| crystal | symmetry | system | functional | remark | result |
|---|---|---|---|---|---|
| BiSe | P63/mmc | on the lattice of InSe | PBE+rVV10L | doubtful | average DOS within approximately ±0.2 eV of the Fermi level 0.521 states/eV per atom; ⟨vF⟩ 6.869 10⁵ m/s |
| SnPb | F222 | - | DFT-PBEsol | - | average DOS within approximately ±0.2 eV of the Fermi level 0.541 states/eV per atom |
| NiCd2ZnSe4 | Pm | - | DFT-PBE | - | average DOS within approximately ±0.2 eV of the Fermi level 0.435 states/eV per atom; spin polarisation near the Fermi level -43.12 %; maximum local spin moment 1.063 μB |
| stumpflite (PtSb) | - | - | PBEsol+SOC | - | average DOS within approximately ±0.2 eV of the Fermi level 0.476 states/eV per atom; ⟨vF⟩ 7.155 10⁵ m/s |
| L10 AuCu | P4/mmm | +0.5% biaxial strain in the (001) plane | DFT (r2SCAN) | - | average DOS within approximately ±0.2 eV of the Fermi level 0.284 states/eV per atom; average in-plane stress (tensile positive) 0.665 GPa |
| Nb2TiN3 | Immm | +2% uniaxial strain along [001] | DFT (r2SCAN) | - | average DOS within approximately ±0.2 eV of the Fermi level 0.408 states/eV per atom; energy difference ΔE with respect to the unstrained lattice 4.297 meV/atom; uniaxial stress (+ tensile, − compressive) 6.479 GPa |
| MnZnO2 | Pmc21 | - | PBE+U | doubtful | average DOS within approximately ±0.2 eV of the Fermi level 0.007 states/eV per atom |
| CuAg5Ge2 | Pmm2 | - | DFT-PBEsol | - | average DOS within approximately ±0.2 eV of the Fermi level 0.263 states/eV per atom |
| NiPtGe2 | Pmn21 | -1% biaxial strain in the (001) plane | DFT (r2SCAN) | - | average DOS within approximately ±0.2 eV of the Fermi level 0.341 states/eV per atom; energy difference ΔE with respect to the unstrained lattice 2.248 meV/atom; average in-plane stress (tensile positive) -2.223 GPa |
| ReMoS4 | R3m | at 1.5 GPa | vdW-DF-cx | - | average DOS within approximately ±0.2 eV of the Fermi level 0.622 states/eV per atom |
| ReMoSe4 | - | sheet, +0.5% biaxial strain in its plane | WC | - | average DOS within approximately ±0.2 eV of the Fermi level 0.422 states/eV per atom |
| Mo3Ru4 | R-3m | on the lattice of Ru4Co3 | DFT (LDA) | - | average DOS within approximately ±0.2 eV of the Fermi level 1.005 states/eV per atom |